Relaxed structures from a DFT study of these cases:
- bis(diethylamino)silane adsorbed on a full inhibitor layer of butanethiol (bound by BuSH → C4H9S* + ½ H2; 5.7 per nm²) on bare Ru(0001)
- the reaction SiH2(NEt2)2 → C8H21N2Si* + H* (by C-H scission; SiH2(NEt2)2 = bis(diethylamino)silane) at a full inhibitor layer of butanethiol (bound by BuSH → C4H9S* + ½ H2; 5.7 per nm²) on bare Ru(0001)
- the reaction SiH2(NEt2)2 → SiH(NEt2)2* + H* (SiH2(NEt2)2 = bis(diethylamino)silane) at a full inhibitor layer of butanethiol (bound by BuSH → C4H9S* + ½ H2; 5.7 per nm²) on bare Ru(0001)
- the reaction [C4H9S]* + SiH2(NEt2)2 → NEt2* + [C4H9S]SiH2(NEt2) (SiH2(NEt2)2 = bis(diethylamino)silane) at a full inhibitor layer of butanethiol (bound by BuSH → C4H9S* + ½ H2; 5.7 per nm²) on bare Ru(0001)
- bis(diethylamino)silane adsorbed on a full inhibitor layer of butanethiol (bound by BuSH → C4H9S* + ½ H2; 5.7 per nm²), less one molecule per cell, on bare Ru(0001)
- the reaction SiH2(NEt2)2 → SiH(NEt2)2* + H* (SiH2(NEt2)2 = bis(diethylamino)silane) at a full inhibitor layer of butanethiol (bound by BuSH → C4H9S* + ½ H2; 5.7 per nm²), less one molecule per cell, on bare Ru(0001)
- the reaction SiH2(NEt2)2 → C8H21N2Si* + H* (by C-H scission; SiH2(NEt2)2 = bis(diethylamino)silane) at a full inhibitor layer of butanethiol (bound by BuSH → C4H9S* + ½ H2; 5.7 per nm²), less one molecule per cell, on bare Ru(0001)
- the reaction [C4H9S]* + SiH2(NEt2)2 → NEt2* + [C4H9S]SiH2(NEt2) (SiH2(NEt2)2 = bis(diethylamino)silane) at a full inhibitor layer of butanethiol (bound by BuSH → C4H9S* + ½ H2; 5.7 per nm²), less one molecule per cell, on bare Ru(0001)

They can include metastable forms and reference structures, such as a clean host or a free molecule. Learned potentials proposed many of the starting structures, and made any amorphous part.

A slab (C40H94N2Ru100S8Si), relaxed in r2SCAN+rVV10 with the first 50 atoms held:
245
Lattice="13.485 0 0 -6.7425 11.6784 0 0 0 32.5" pbc="T T F"
Ru 0 1.557 6
Ru 2.697 1.557 6
Ru 5.394 1.557 6
Ru 8.091 1.557 6
Ru 10.788 1.557 6
Ru -1.349 3.893 6
Ru 1.348 3.893 6
Ru 4.045 3.893 6
Ru 6.742 3.893 6
Ru 9.439 3.893 6
Ru -2.697 6.229 6
Ru 0 6.229 6
Ru 2.697 6.229 6
Ru 5.394 6.229 6
Ru 8.091 6.229 6
Ru -4.046 8.564 6
Ru -1.349 8.564 6
Ru 1.348 8.564 6
Ru 4.045 8.564 6
Ru 6.742 8.564 6
Ru -5.394 10.9 6
Ru -2.697 10.9 6
Ru 0 10.9 6
Ru 2.697 10.9 6
Ru 5.394 10.9 6
Ru 1.348 0.779 8.126
Ru 4.045 0.779 8.126
Ru 6.742 0.779 8.126
Ru 9.439 0.779 8.126
Ru 12.136 0.779 8.126
Ru 0 3.114 8.126
Ru 2.697 3.114 8.126
Ru 5.394 3.114 8.126
Ru 8.091 3.114 8.126
Ru 10.788 3.114 8.126
Ru -1.349 5.45 8.126
Ru 1.348 5.45 8.126
Ru 4.045 5.45 8.126
Ru 6.742 5.45 8.126
Ru 9.439 5.45 8.126
Ru -2.697 7.786 8.126
Ru 0 7.786 8.126
Ru 2.697 7.786 8.126
Ru 5.394 7.786 8.126
Ru 8.091 7.786 8.126
Ru -4.046 10.121 8.126
Ru -1.349 10.121 8.126
Ru 1.348 10.121 8.126
Ru 4.045 10.121 8.126
Ru 6.742 10.121 8.126
Ru 8.113 1.567 10.241
Ru 10.794 1.557 10.243
Ru 6.743 3.886 10.248
Ru -2.707 6.234 10.227
Ru -0.001 6.23 10.216
Ru 2.692 6.225 10.236
Ru 5.389 6.238 10.238
Ru 8.086 6.231 10.236
Ru 6.739 8.547 10.234
Ru -4.047 8.575 10.232
Ru -1.337 8.56 10.226
Ru 1.346 8.556 10.23
Ru 4.06 8.575 10.236
Ru 0.01 10.913 10.245
Ru 2.715 10.894 10.248
Ru 0.014 1.563 10.272
Ru 2.691 1.552 10.267
Ru 5.405 1.564 10.258
Ru -1.352 3.891 10.252
Ru 1.346 3.877 10.252
Ru 4.042 3.889 10.255
Ru 9.43 3.886 10.278
Ru -5.389 10.907 10.261
Ru -2.699 10.903 10.253
Ru 5.397 10.899 10.256
Ru 4.087 0.767 12.321
Ru 6.753 0.786 12.303
Ru 9.443 0.777 12.299
Ru 2.684 3.133 12.318
Ru 5.399 3.119 12.321
Ru 10.806 3.121 12.318
Ru -0.04 3.194 12.335
Ru 4.031 5.443 12.305
Ru -1.348 5.476 12.276
Ru 1.353 5.488 12.275
Ru 6.772 5.452 12.286
Ru 9.455 5.478 12.284
Ru -2.687 7.779 12.276
Ru 0.015 7.818 12.293
Ru 2.715 7.78 12.271
Ru 8.148 7.786 12.346
Ru -4.032 10.144 12.307
Ru -1.323 10.099 12.298
Ru 1.361 10.116 12.301
Ru 4.034 10.132 12.347
Ru 6.764 10.144 12.321
Ru 1.386 0.794 12.379
Ru 12.155 0.793 12.373
Ru 5.388 7.752 12.358
Ru 8.11 3.154 12.575
H 6.778 8.614 13.308
H 12.189 0.979 14.096
S 9.506 2.095 14.129
S -3.907 8.282 14.149
S 3.909 8.509 14.075
S -0.039 9.267 14.117
S 5.496 1.273 14.159
S 3.638 4.116 14.195
S -0.36 4.746 14.188
S 7.728 4.812 14.266
Si 6.49 11.35 14.283
N 1.189 0.662 14.705
H 0.235 2.488 14.708
H -4.149 10.8 14.772
H 3.223 0.738 15.003
H -2.531 4.646 15.239
C 2.406 0.07 15.281
C 0.896 1.936 15.368
H 1.829 2.494 15.373
H 5.621 5.153 15.35
H 2.301 7.333 15.401
H -1.375 7.864 15.476
H 7.635 2.003 15.589
H -1.554 3.247 15.643
C -1.541 4.332 15.572
H 1.77 4.863 15.558
H -3.042 6.564 15.598
H 0.313 7.385 15.574
C -0.364 8.237 15.639
C 2.924 8.196 15.625
H -1.805 11.11 15.581
C 5.647 0.251 15.702
C 8.675 1.719 15.739
C 6.531 4.669 15.7
C 2.843 4.759 15.743
H 8.698 6.734 15.725
C -3.851 7.284 15.714
H 2.277 9.073 15.679
H -0.091 11.508 15.678
H 11.084 0.453 15.787
H 8.73 0.631 15.843
H 6.318 3.605 15.82
H 6.047 8.653 15.786
H 7.515 9.549 15.791
N 5.879 10.786 15.827
H 3.272 5.749 15.868
H 3.762 10.511 15.872
C 6.516 9.537 16.243
C 4.546 11.169 16.267
H -0.814 1.67 16.673
H 9.359 3.504 16.693
C 0.246 1.905 16.752
H -1.31 6.063 16.813
H 7.099 6.398 16.826
H 4.357 7.113 16.826
C -4.292 11.517 16.787
H 4.401 1.503 16.921
C 9.314 2.434 16.909
H 2.705 2.927 16.892
C -1.103 4.994 16.866
C 3.756 8.03 16.876
C -3.691 8.173 16.928
H -2.73 8.691 16.892
H 4.461 8.842 16.92
H -4.439 8.961 16.884
C -0.22 9.003 16.94
C 5.4 1.071 16.955
H 6.087 1.921 16.971
H 10.349 2.104 17.016
C 3.147 3.919 16.974
H -0.016 4.914 16.958
C 7.047 5.315 16.973
H 0.746 9.518 16.965
H -0.972 9.787 16.971
H -3.435 10.883 17.005
H 4.223 3.763 17.053
H 0.337 2.899 17.192
H 8.067 4.98 17.191
H -5.179 11.017 17.157
H 2.581 0.76 17.352
H 0.673 1.195 17.449
C 6.672 9.309 17.747
C 4.35 11.343 17.771
H 7.42 8.538 17.916
H 10.094 0.065 17.954
H 5.171 5.475 18.001
H -1.673 3.312 18.075
C -1.767 4.4 18.105
H 10.646 4.604 18.06
H 1.567 4.841 18.098
H 0.268 7.246 18.093
H 2.124 7.303 18.052
C 2.901 8.062 18.134
C 5.584 0.275 18.245
H 11.824 0.354 18.197
C 8.545 2.174 18.204
H 7.593 2.706 18.157
C 2.622 4.59 18.238
C 6.155 5.037 18.182
H -1.389 7.729 18.199
C -0.375 8.124 18.179
H 2.385 9.024 18.156
H 5.764 8.955 18.222
H -1.839 11.097 18.246
H 8.286 1.112 18.251
H 5.986 3.96 18.274
H -3.074 6.649 18.323
H 8.696 6.904 18.268
C -3.834 7.43 18.253
H 6.981 10.212 18.274
H 4.418 10.409 18.321
H -0.149 11.532 18.266
H 3.135 5.542 18.376
H 2.287 2.782 19.389
C -1.201 4.901 19.428
H 4.298 6.994 19.426
C 3.652 7.873 19.448
H -4.543 9.097 19.449
C 5.331 1.085 19.506
H 5.955 1.981 19.545
C 9.27 2.559 19.487
H 9.465 3.631 19.536
C 2.783 3.752 19.495
H -0.132 4.686 19.504
C 6.713 5.573 19.494
H 6.807 6.662 19.473
C -3.745 8.352 19.462
C -0.101 8.837 19.498
H -2.797 8.893 19.479
H 0.901 9.267 19.53
H 4.289 1.402 19.558
H 10.231 2.045 19.568
H -1.33 5.977 19.551
H 3.837 3.566 19.707
H 7.701 5.157 19.702
H 4.281 8.731 19.689
H -0.805 9.652 19.668
H -1.695 4.41 20.27
H 6.06 5.315 20.331
H 2.949 7.745 20.275
H -0.192 8.144 20.338
H 5.544 0.496 20.402
H 8.671 2.291 20.36
H 2.352 4.253 20.365
H -3.824 7.792 20.397

A slab (C32H72Ru100S8), relaxed in r2SCAN+rVV10 with the first 50 atoms held:
212
Lattice="13.485 0 0 -6.7425 11.6784 0 0 0 27.5" pbc="T T F"
Ru 0 1.557 6
Ru 2.697 1.557 6
Ru 5.394 1.557 6
Ru 8.091 1.557 6
Ru 10.788 1.557 6
Ru -1.349 3.893 6
Ru 1.348 3.893 6
Ru 4.045 3.893 6
Ru 6.742 3.893 6
Ru 9.439 3.893 6
Ru -2.697 6.229 6
Ru 0 6.229 6
Ru 2.697 6.229 6
Ru 5.394 6.229 6
Ru 8.091 6.229 6
Ru -4.046 8.564 6
Ru -1.349 8.564 6
Ru 1.348 8.564 6
Ru 4.045 8.564 6
Ru 6.742 8.564 6
Ru -5.394 10.9 6
Ru -2.697 10.9 6
Ru 0 10.9 6
Ru 2.697 10.9 6
Ru 5.394 10.9 6
Ru 1.348 0.779 8.126
Ru 4.045 0.779 8.126
Ru 6.742 0.779 8.126
Ru 9.439 0.779 8.126
Ru 12.136 0.779 8.126
Ru 0 3.114 8.126
Ru 2.697 3.114 8.126
Ru 5.394 3.114 8.126
Ru 8.091 3.114 8.126
Ru 10.788 3.114 8.126
Ru -1.349 5.45 8.126
Ru 1.348 5.45 8.126
Ru 4.045 5.45 8.126
Ru 6.742 5.45 8.126
Ru 9.439 5.45 8.126
Ru -2.697 7.786 8.126
Ru 0 7.786 8.126
Ru 2.697 7.786 8.126
Ru 5.394 7.786 8.126
Ru 8.091 7.786 8.126
Ru -4.046 10.121 8.126
Ru -1.349 10.121 8.126
Ru 1.348 10.121 8.126
Ru 4.045 10.121 8.126
Ru 6.742 10.121 8.126
Ru 2.686 1.548 10.23
Ru 5.39 1.551 10.24
Ru 8.092 1.556 10.242
Ru 10.78 1.563 10.22
Ru 4.053 3.881 10.248
Ru 0.003 6.237 10.236
Ru 5.395 6.236 10.237
Ru 8.085 6.229 10.244
Ru -4.044 8.563 10.23
Ru 4.05 8.561 10.235
Ru 6.747 8.562 10.233
Ru -2.7 10.898 10.242
Ru 2.705 10.899 10.248
Ru 0.002 1.564 10.266
Ru -1.364 3.888 10.255
Ru 1.346 3.899 10.256
Ru 6.741 3.898 10.254
Ru 9.472 3.868 10.288
Ru -2.699 6.227 10.27
Ru 2.692 6.232 10.252
Ru -1.351 8.562 10.253
Ru 1.348 8.562 10.256
Ru -5.39 10.905 10.254
Ru 0.006 10.897 10.253
Ru 5.4 10.897 10.254
Ru 9.396 0.749 12.3
Ru 12.206 0.724 12.327
Ru 1.355 0.762 12.298
Ru 4.023 0.778 12.304
Ru 6.746 0.786 12.321
Ru 0.034 3.084 12.321
Ru 2.657 3.098 12.319
Ru 5.391 3.112 12.316
Ru 8.072 3.156 12.322
Ru 4.057 5.444 12.304
Ru 9.441 5.447 12.312
Ru -1.324 5.488 12.32
Ru 1.388 5.452 12.322
Ru 6.752 5.457 12.316
Ru -2.669 7.774 12.334
Ru 0.002 7.757 12.283
Ru 2.685 7.779 12.33
Ru 5.414 7.784 12.307
Ru 8.081 7.803 12.305
Ru -1.314 10.093 12.312
Ru 1.326 10.113 12.327
Ru 4.058 10.115 12.321
Ru -4.049 10.157 12.34
Ru 6.758 10.153 12.284
Ru 10.809 3.117 12.565
S 10.761 1.26 13.99
S -4.093 8.581 14.028
S 5.328 1.511 14.063
S 2.693 4.627 14.074
S 7.927 4.647 14.133
S 4.066 8.481 14.066
S -1.367 4.192 14.177
S 0.007 9.992 14.271
H 0.857 7.864 15.128
H -0.913 7.98 15.283
C 0.03 8.523 15.41
H 6.038 4.098 15.489
H -2.804 5.611 15.475
H 4.815 6.707 15.456
H -2.224 11.455 15.458
C 4.603 0.851 15.64
C 4.749 7.784 15.64
H 3.596 1.276 15.682
C 7.107 4.124 15.712
H 1.094 4.151 15.746
C -2.355 4.64 15.696
H 5.765 8.184 15.7
C -4.785 8.474 15.734
H 7.903 9.223 15.75
C 10.831 0.961 15.808
H 10.327 3.9 15.762
C 1.993 4.771 15.77
H 8.254 7.478 15.787
H 2.185 11.676 15.778
H 11.449 0.062 15.897
H 7.442 3.099 15.878
H 1.689 5.816 15.878
H 11.372 1.805 16.241
H 8.864 1.674 16.28
C 9.445 0.75 16.384
H 6.434 0.749 16.743
H 3.285 3.318 16.686
H -2.962 7.969 16.748
H -3.327 9.689 16.743
H 3.851 4.975 16.831
H -0.687 5.389 16.824
H 6.966 5.995 16.764
H 2.953 7.644 16.813
C -3.778 8.696 16.842
C 0.187 9.085 16.814
C 5.425 1.158 16.873
C 2.953 4.347 16.864
C -1.498 4.663 16.944
C 7.438 5.015 16.893
H 8.519 5.19 16.938
C 3.94 8.118 16.874
H 3.762 9.199 16.918
H 1.151 9.605 16.883
H 5.531 2.239 16.994
H -0.581 9.852 16.971
H -1.017 3.686 17.082
H 0.854 7.283 17.789
C 9.476 0.32 17.851
H -0.877 7.535 17.853
C 0.086 8.053 17.927
H 3.349 11.097 17.947
H -2.082 11.171 17.993
H 8.463 0.025 18.145
C 4.784 0.572 18.128
H -2.753 6.002 18.066
H 4.872 6.586 18.056
C 4.667 7.659 18.136
H 3.771 0.978 18.239
H 5.888 4.223 18.158
C 6.971 4.383 18.203
C 2.291 4.451 18.238
C -2.314 5.005 18.188
H 5.647 8.15 18.177
C -4.452 8.549 18.206
H 7.413 3.383 18.289
H 1.421 3.787 18.262
H 10.327 4.311 18.264
H 8.559 7.563 18.258
H -5.265 9.281 18.281
H 1.897 5.465 18.369
H 11.011 1.693 18.563
C 9.988 1.393 18.803
H 9.36 2.286 18.75
H 6.596 0.412 19.306
H 3.647 3.117 19.282
H -2.687 7.99 19.342
C 0.228 8.694 19.301
C 5.595 0.841 19.389
C 3.228 4.12 19.391
H 4.061 4.825 19.436
C 7.32 5.205 19.436
H -0.631 5.625 19.409
H 6.852 6.191 19.399
H 2.924 7.43 19.406
C 3.892 7.937 19.415
C -3.501 8.719 19.382
H 1.187 9.21 19.39
H -3.051 9.714 19.383
C -1.489 4.95 19.466
H 8.4 5.354 19.516
H 3.703 9.007 19.535
H -0.559 9.434 19.464
H 5.711 1.914 19.561
H -1.102 3.942 19.635
H 9.982 1.046 19.839
H 0.166 7.96 20.108
H 5.121 0.41 20.273
H 6.983 4.709 20.349
H -2.081 5.231 20.339
H 4.44 7.594 20.296
H -4.017 8.587 20.335
H 2.708 4.163 20.35

A slab (C40H94N2Ru100S8Si), relaxed in r2SCAN+rVV10 with the first 50 atoms held:
245
Lattice="13.485 0 0 -6.7425 11.6784 0 0 0 32.5" pbc="T T F"
Ru 0 1.557 6
Ru 2.697 1.557 6
Ru 5.394 1.557 6
Ru 8.091 1.557 6
Ru 10.788 1.557 6
Ru -1.349 3.893 6
Ru 1.348 3.893 6
Ru 4.045 3.893 6
Ru 6.742 3.893 6
Ru 9.439 3.893 6
Ru -2.697 6.229 6
Ru 0 6.229 6
Ru 2.697 6.229 6
Ru 5.394 6.229 6
Ru 8.091 6.229 6
Ru -4.046 8.564 6
Ru -1.349 8.564 6
Ru 1.348 8.564 6
Ru 4.045 8.564 6
Ru 6.742 8.564 6
Ru -5.394 10.9 6
Ru -2.697 10.9 6
Ru 0 10.9 6
Ru 2.697 10.9 6
Ru 5.394 10.9 6
Ru 1.348 0.779 8.126
Ru 4.045 0.779 8.126
Ru 6.742 0.779 8.126
Ru 9.439 0.779 8.126
Ru 12.136 0.779 8.126
Ru 0 3.114 8.126
Ru 2.697 3.114 8.126
Ru 5.394 3.114 8.126
Ru 8.091 3.114 8.126
Ru 10.788 3.114 8.126
Ru -1.349 5.45 8.126
Ru 1.348 5.45 8.126
Ru 4.045 5.45 8.126
Ru 6.742 5.45 8.126
Ru 9.439 5.45 8.126
Ru -2.697 7.786 8.126
Ru 0 7.786 8.126
Ru 2.697 7.786 8.126
Ru 5.394 7.786 8.126
Ru 8.091 7.786 8.126
Ru -4.046 10.121 8.126
Ru -1.349 10.121 8.126
Ru 1.348 10.121 8.126
Ru 4.045 10.121 8.126
Ru 6.742 10.121 8.126
Ru 2.684 1.548 10.22
Ru 5.391 1.551 10.233
Ru 8.086 1.559 10.227
Ru 10.782 1.566 10.226
Ru -1.363 3.892 10.248
Ru 1.349 3.895 10.248
Ru 4.053 3.885 10.245
Ru 0 6.231 10.239
Ru 2.69 6.227 10.239
Ru -4.049 8.559 10.228
Ru -1.342 8.567 10.231
Ru 1.342 8.564 10.236
Ru 4.053 8.562 10.228
Ru -2.699 10.891 10.249
Ru 0.004 10.9 10.247
Ru 2.702 10.896 10.24
Ru 0.003 1.556 10.256
Ru 6.742 3.9 10.258
Ru 9.469 3.87 10.282
Ru -2.696 6.22 10.263
Ru 5.401 6.236 10.252
Ru 8.08 6.231 10.253
Ru 6.746 8.581 10.257
Ru -5.389 10.896 10.271
Ru 5.417 10.891 10.266
Ru 12.155 0.748 12.308
Ru 4.038 0.792 12.287
Ru 6.745 0.786 12.316
Ru 9.4 0.755 12.274
Ru 1.367 0.851 12.308
Ru 0.029 3.086 12.327
Ru 2.665 3.106 12.317
Ru 5.388 3.11 12.312
Ru 8.077 3.148 12.316
Ru 4.064 5.445 12.302
Ru 6.76 5.44 12.335
Ru 9.444 5.45 12.307
Ru -1.333 5.508 12.328
Ru 1.391 5.457 12.321
Ru -2.661 7.774 12.306
Ru 0.004 7.758 12.27
Ru 2.676 7.787 12.276
Ru 5.428 7.767 12.323
Ru 8.097 7.79 12.309
Ru -1.312 10.094 12.307
Ru 1.32 10.115 12.324
Ru 4.041 10.106 12.304
Ru -3.991 10.112 12.365
Ru 10.79 3.094 12.538
Ru 6.724 10.162 12.468
H -5.295 10.985 13.228
S 10.706 1.205 14.029
S 3.979 8.452 14.009
S 5.33 1.497 14.068
S -1.248 4.096 14.083
S 2.673 4.62 14.081
S -4.006 8.394 14.054
S 7.923 4.586 14.168
S -0.005 10.028 14.276
C 6.579 10.268 14.682
H 6.781 9.222 14.93
H 5.534 10.469 14.907
H 0.785 7.829 14.997
H 0.645 0.547 15.058
H -0.953 8.023 15.257
H -2.366 11.369 15.287
C 0.016 8.521 15.354
H -4.968 10.922 15.38
H 10.364 4.182 15.545
C -6.023 11.213 15.488
C 4.536 0.736 15.563
H 3.561 1.224 15.641
H 6.018 4.26 15.604
H 2.738 7.205 15.602
H 3.699 11.141 15.579
C 10.466 0.546 15.731
H 8.349 0.72 15.708
H 7.151 2.905 15.671
H 1.213 3.722 15.716
C -2.062 4.004 15.748
C 7.071 3.991 15.714
H 9.477 6.666 15.671
C -4.33 7.709 15.741
C 3.505 7.969 15.723
C 1.982 4.497 15.785
H 8.068 7.72 15.855
H 1.49 5.454 15.974
H 11.556 2.966 16.056
H 5.043 6.533 16.114
H 3.052 8.86 16.167
H 11.366 0.792 16.301
C 9.177 1.029 16.356
H 9.168 2.125 16.388
H -1.769 5.98 16.547
C 4.667 7.469 16.545
H 5.487 8.185 16.477
H 6.34 0.388 16.641
H 3.441 3.188 16.658
H -2.557 8.482 16.677
C 5.371 0.865 16.816
C 3.014 4.178 16.847
C -1.5 4.947 16.793
H -0.409 4.898 16.797
H 3.845 4.888 16.788
C 0.29 9.001 16.772
H 1.171 9.653 16.758
H 8.785 4.47 16.911
C -3.637 8.454 16.859
H -3.977 9.495 16.878
N -6.387 11.342 16.927
H 5.564 1.919 17.035
C 7.696 4.549 16.978
H 6.775 9.303 17.014
H 1.962 1.657 17.087
H 7.474 5.618 17.071
H -0.539 9.638 17.104
H 1.301 7.219 17.398
H -0.331 2.199 17.464
Si 0.706 1.154 17.701
C 6.86 10.139 17.708
H -2.351 10.871 17.744
C 9.011 0.471 17.769
H -0.396 7.253 17.8
C 0.502 7.871 17.766
H 2.468 11.072 17.756
H 4.718 10.316 17.908
C 4.673 0.218 18.007
C 4.255 7.287 18.002
H 7.97 0.578 18.08
H 7.484 2.741 18.114
H 3.426 6.58 18.064
H 3.735 0.753 18.183
C 7.219 3.797 18.22
C 2.394 4.214 18.243
C -2.017 4.553 18.176
H 10.378 4.628 18.189
H -3.582 6.745 18.155
C -3.912 7.786 18.204
H -1.791 3.494 18.329
H 1.508 3.574 18.262
H 6.124 3.817 18.257
H 8.492 7.748 18.373
H 3.864 8.234 18.38
H 7.708 9.892 18.361
H 10.955 1.121 18.458
H 2.026 5.225 18.455
H 5.719 5.812 18.546
C 5.599 10.253 18.55
C 9.915 1.149 18.786
H 6.267 7.46 18.792
H 9.638 2.197 18.913
C 5.4 6.8 18.87
H 3.714 2.754 19.132
H 1.744 8.99 19.147
H -0.317 11.305 19.137
C 0.85 8.361 19.164
H -2.16 8.595 19.194
H 5.488 9.406 19.227
H 5.63 11.155 19.16
C 5.512 0.209 19.276
C 3.365 3.771 19.326
H -0.342 5.308 19.32
C -1.433 5.359 19.325
H -1.71 6.411 19.267
H -4.405 11.348 19.272
N 0.828 1.072 19.426
H 4.238 4.424 19.364
C -3.235 8.495 19.368
C 7.79 4.335 19.527
H -3.634 9.501 19.498
H 5.806 1.223 19.564
H 8.872 4.202 19.574
H 7.59 5.402 19.644
H 0.04 8.958 19.59
H -1.055 1.927 19.71
H 9.865 0.664 19.764
H 1.042 7.529 19.846
H 5.119 6.734 19.924
C 1.654 0.039 20.039
H -1.776 11.448 20.113
C -0.191 1.634 20.31
H 2.899 3.779 20.312
H -1.782 4.978 20.287
H -3.375 7.955 20.306
H -5.718 10.86 20.333
H 7.359 3.817 20.387
H 0.554 3.656 20.457
H 12.939 0.844 20.99
H 3.095 1.323 21.044
C 0.247 2.849 21.121
C 2.466 0.458 21.258
H -3.634 11.307 21.563
H -0.588 3.212 21.727
H 1.078 2.629 21.788
H 1.823 0.694 22.106
